Computed values

Calculations on trigonal ordered Hg$_{0.2}$Zn$_{0.8}$Te (#156) with DFT-HSE06 (remark: doubtful: it includes the strain energy of another functional's geometry) yield an energy of formation of -0.53 eV per atom.